Simulation summary

Compound & Space group & Case & Functional & Remark & Highest zone-center phonon frequency [cm-1] \\
\hline
AlGaZn2Ca & I-4m2 & - & PET-OMAD-S (machine-learned potential) & without LO-TO splitting & 246 \\
Ti4WCu3 & P4/mmm & - & PET-OMat-S (machine-learned potential) & without LO-TO splitting & 279 \\
WAs2 & P-6m2 & - & GGA-PBEsol & without LO-TO splitting & 321 \\
La6P2Se3S & C2 & - & PET-OMat-S (machine-learned potential) & without LO-TO splitting & 258 \\
MgLi2SiSe4 & I-4 & - & PET-MAD-S 1.6 (machine-learned potential) & without LO-TO splitting & 416 \\
FeCoScGe2 & I-4m2 & (001) plane strained biaxially by -2.25%, remaining dimensions unchanged & HSE & without LO-TO splitting & 388 \\
BaP3 & C2/m & - & r²SCAN & without LO-TO splitting & 448 \\
Ba3In2O6 & I4/mmm & +3% shear strain between [110] and [001] & PET-MAD-S 1.6 (machine-learned potential) & without LO-TO splitting & 583 \\